Calculated properties

| compound | space group | functional | result |
|---|---|---|---|
| Si2GeSn | P-4m2 | DFT-r2SCAN | lattice constant a 4.080 Å; lattice constant c 5.804 Å; density 4.253 g/cm³; mean distance to the nearest neighbour 2.474 Å |
| SrYIr4C4 | F222 | DFT-PBEsol | lattice constant a 6.376 Å; lattice constant b 9.314 Å; lattice constant c 9.432 Å; density 11.78 g/cm³; mean distance to the nearest neighbour 2.158 Å |